DFT results

CuHg2BS4 in I-4 was studied in r2SCAN (remark: without LO-TO splitting), where its highest zone-center phonon frequency equals 601 cm-1. Ag$_4$CuAu$_3$As$_4$ in I$\bar{4}$2m was studied in MS-B86bl, where its density of states within about 0.4 eV of the Fermi level equals 0.350 states/eV per atom. GaAlO3 in Cm was studied in PBEsol (remark: doubtful: it relaxed to a cell whose proportions differ from the given one's by over 8%), where its highest zone-centre vibration of the computed cell equals 835.0 cm⁻¹. Within PET-OMAD-S (machine-learned potential), lithium zinc arsenide (LiZnAs) in P6$_3$mc is found to have a bulk modulus of 60 GPa. Within PBEsol0, NaGdSe2 in R-3m is found to have a net magnetic moment of 1.8 μB/atom. Within r2SCAN, SrLuCuS$_3$ in Cmcm (remark: without LO-TO splitting) is found to have a highest zone-center phonon frequency of 309 cm-1. Within rVV10, VN$_2$F$_4$ in P$\bar{1}$ is found to have a bulk modulus of 15 GPa. Sn$_2$TiSe$_4$Te$_2$ in C2/m (P = 6 GPa) was studied in LDA (remark: without LO-TO splitting), where its highest zone-center phonon frequency equals 280 cm-1. Within r2SCAN, Ag$_2$AlBS$_4$ in I$\bar{4}$ (+1.5% (001) biaxial strain, out-of-plane dimension fixed) is found to have a lowest optical phonon at the zone centre (negative if imaginary) of 39.34 cm⁻¹, a mean electronic relative permittivity of 5.991, a long-wavelength refractive index (mean over directions) of 2.448 and a birefringence (extraordinary less ordinary index) of -0.101. Within HSEsol, WPt$_3$In$_2$ in P4/mmm is found to have a bulk modulus of 217 GPa. PbSb$_2$SnO$_6$ in R3 was studied in MACE-MPA-0+D3(BJ) (machine-learned potential), where its volume equals 19 Å³/atom. Within LDA, LaGe2NbO8 in I-4m2 (remark: doubtful) is found to have a hole mass (harmonic mean over directions) of 0.824 m_e. Na$_2$LiInBr$_2$Cl$_4$ in P1 was studied in PBEsol, where its volume equals 26 Å³/atom. LiHfIrGe in F$\bar{4}$3m was studied in LDA, where its mean electron effective mass equals 0.42 m_e. Within HSE03, Mg$_4$CoNiO$_6$ in C2/m is found to have a mean electron effective mass of 4.63 m_e. AcCuTeO$_6$ in P312 (+3.6% shear deformation between [11$\bar{2}$0] and [0001]) was studied in PBEsol+SOC, where its net magnetic moment equals 0.2 μB/atom. wolframite-type scandium tantalate ([100] axis strained uniaxially by -2%) was studied in r²SCAN+D3(BJ), where its lowest optical phonon at the zone centre (negative if imaginary) equals 117.1 cm⁻¹, its mean electronic relative permittivity equals 4.666 and its long-wavelength refractive index (mean over directions) equals 2.160. germanium(II) oxide (GeO) in Imm2 (P = 4 GPa) was studied in LDA, where its volume equals 15 Å³/atom. MgMo$_2$Pt$_3$ in P4/mmm was studied in PBEsol, where its shear modulus (Hill average) equals 123.6 GPa, its Young's modulus (Hill average) equals 312.9 GPa, its elastic constant C11 equals 468.4 GPa, its elastic constant C12 equals 50.72 GPa, its elastic constant C13 equals 156.2 GPa and its elastic constant C33 equals 337.2 GPa. Within PET-MAD-S 1.6 (machine-learned potential), ZrTiGe$_2$Sb$_2$ in P4mm is found to have a formation energy of -0.5 eV/atom. BaPdSi$_3$ in I4mm was studied in PBEsol, where its resistivity from phonons at 300 K (in the basal plane) equals 17.47 μΩ cm, its resistivity from phonons at 300 K (along c) equals 36.78 μΩ cm, its electron-phonon coupling constant λ equals 0.471 and its electrons' mean free path at 300 K equals 7.668 nm. Within WC, HfVB$_4$ in Pmma (2/2 superlattice) (remark: doubtful: it includes the strain energy of another functional's geometry) is found to have a formation energy of -0.9 eV/atom. Within MS-PBEl, V$_3$C$_2$N in Immm (ε$_{biax}$ = +0.5% in the (001) plane) is found to have a density of states within about 0.2 eV of the Fermi level of 0.612 states/eV per atom. CaPtLi2 in P4/mmm (on the lattice of CaPtAu2) was studied in HSE06 (remark: without LO-TO splitting), where its highest zone-center phonon frequency equals 423 cm-1. Cu$_3$GeS$_4$ in I$\bar{4}$2m was studied in SOGGA, where its formation energy equals -0.4 eV/atom. Within r2SCAN, YAlCO in R-3m is found to have a mean electron effective mass of 0.39 m_e. Within SevenNet-l3i5 (machine-learned potential), Bi$_2$CrAlO$_6$ in R3 is found to have a shear modulus (Hill average) of 64.09 GPa, a Young's modulus (Hill average) of 163.0 GPa, an elastic constant C11 of 239.6 GPa, an elastic constant C12 of 108.0 GPa, an elastic constant C13 of 56.53 GPa and an elastic constant C33 of 177.3 GPa. Ba$_2$CaSb$_2$ in P$\bar{3}$m1 was studied in r2SCAN, where its hole mass (harmonic mean over directions) equals 0.338 m_e. V$_2$MoWO$_{10}$ in P$\bar{4}$ was studied in HSE06+D3(BJ) (remark: not the ground state), where its formation energy equals -2.2 eV/atom. Within PBEsol, Li$_3$Ta$_2$BiO$_9$ in P$\bar{3}$m1 is found to have a mean electron effective mass of 0.53 m_e. HfZr$_3$Zn$_2$In$_2$ in I4mm was studied in PBEsol, where its volume equals 19 Å³/atom. Within r²SCAN+D3(BJ), K4Ta3NbO12 in Im-3m is found to have a volume of 13 Å³/atom.